DFT results

At the r2SCAN+rVV10 level, the etch step (*Ge)SiF3 + HF(g) + H2O(g) → *GeH + H2O(g) + SiF4(g) (HF breaking the last Si-Ge back bond, with H2O as the proton's relay) on H-covered Ge(111) with one adatom bound to each topmost Ge (1.25 nm² cell) (remark: other bonds change too) shows a zero-point correction to the activation barrier (from the adsorbed state) of -0.11 eV, a zero-point correction to the transition-state energy (relative to the separated reactants) of 0.06 eV and a zero-point correction to the reaction energy (from the separated reactants to the separated products) of 0.02 eV.

At the r2SCAN+rVV10 level, the ligand transfer F* + Al(C2H5)3 → C2H5* + AlF(C2H5)2, which hands C2H5 to a top Zr atom (originally bonded to 5 F and 3 O) on fluorinated monoclinic ZrO2(-111), with 18.0 F per nm² (1.33 nm² cell) (remark: the starting site has a lower form; the surface is metastable, as it has a lower form) shows a zero-point correction to the activation barrier (from the adsorbed state) of 0.03 eV, a zero-point correction to the transition-state energy (relative to the separated reactants) of 0.05 eV, a zero-point correction to the adsorption energy before reaction of 0.02 eV and a zero-point correction to the reaction energy (from the separated reactants to the separated products) of 0.01 eV.

At the r2SCAN+rVV10 level, the reaction Si-H* + VOCl3 → Si-VOCl2* + HCl (ligand exchange on a hydrogen-ended surface) on Si(100)-(2×1), with one H on each dimer atom (1.18 nm² cell) shows a zero-point correction to the activation barrier (from the adsorbed state) of -0.09 eV, a zero-point correction to the transition-state energy (relative to the separated reactants) of -0.08 eV, a zero-point correction to the adsorption energy before reaction of 0.01 eV and a zero-point correction to the reaction energy (from the separated reactants to the separated products) of -0.05 eV.

According to r2SCAN+rVV10, the reaction Si-O-H* + SiCl4 → Si-O-SiCl3* + HCl (next cycle's ligand exchange; following O-H* + SiCl4 → O-SiCl3* + HCl and then O-SiCl3* + H2O → O-SiCl2(OH)* + HCl and then O-SiCl2(OH)* + H2O → O-SiCl(OH)2* + HCl and then O-SiCl(OH)2* + H2O → O-Si(OH)3* + HCl; the grafted Si is bonded to one O of the surface) on low-cristobalite SiO$_{2}$(101) carrying 4.9 single (Q³) SiOH groups per 100 Å² (1.63 nm² cell) has a zero-point correction to the activation barrier (from the adsorbed state) of -0.10 eV, a zero-point correction to the transition-state energy (relative to the separated reactants) of -0.09 eV, a zero-point correction to the adsorption energy before reaction of 0.01 eV and a zero-point correction to the reaction energy (from the separated reactants to the separated products) of -0.15 eV.

At the r2SCAN+rVV10 level, the etch step (*N)SiF3 + CHF3(g) → *N(CHF2) + SiF4(g) (CHF3 breaking the last Si-N back bond; once the site has reacted with 2 HF) on β-Si3N4(0001) with 6.0 NH2 and 6.0 NH per nm² (1.50 nm² cell) shows a zero-point correction to the activation barrier (from the adsorbed state) of -0.07 eV, a zero-point correction to the transition-state energy (relative to the separated reactants) of -0.06 eV, a zero-point correction to the adsorption energy before reaction of 0.02 eV and a zero-point correction to the reaction energy (from the separated reactants to the separated products) of 0.00 eV.

At the r2SCAN+rVV10 level, the etch step NF3(g) → F (on 1 Mg) + NF2 (on 3 Mg and 1 O), with the surface's O-Mg and Mg-O parted (NF3 breaking its N-F bond) on unpassivated MgO(100) surface (1.41 nm² cell) shows a zero-point correction to the activation barrier (from the adsorbed state) of -0.06 eV, a zero-point correction to the transition-state energy (relative to the separated reactants) of -0.03 eV, a zero-point correction to the adsorption energy before reaction of 0.03 eV and a zero-point correction to the reaction energy (from the separated reactants to the product) of 0.01 eV.

According to r2SCAN+rVV10, the reaction O-AlMe2* + H2O → O-AlMe(OH)* + CH4 (co-reactant's ligand exchange; following O-H* + AlMe3 → O-AlMe2* + CH4; the grafted Al is bonded to one O and one OH of the surface) on hydroxylated hexagonal La2O3(0001), with 10.0 OH per nm² (1.20 nm² cell) has a zero-point correction to the activation barrier (from the adsorbed state) of -0.10 eV, a zero-point correction to the transition-state energy (relative to the separated reactants) of 0.01 eV, a zero-point correction to the adsorption energy before reaction of 0.11 eV and a zero-point correction to the reaction energy (from the separated reactants to the separated products) of 0.03 eV.

According to r2SCAN+rVV10, the reaction SiH2Cl* → SiH2* + Cl* (decomposition of an adsorbed fragment; the group's Cl moves to a surface Si atom that is three or more bonds from its site, and its Si atom bonds to a surface Si atom that is two bonds from its site) at the two atoms of one dimer (Si-SiH2Cl and Si-Cl) on otherwise clean Si$_{0.5}$Ge$_{0.5}$(001)-2×1 with its in-plane lattice constant fixed to that of Si (strain −2.0%) (2.36 nm² cell) (remark: one random arrangement of the alloy; the reference surface relaxed to a lower form) has a zero-point correction to the activation barrier of -0.02 eV.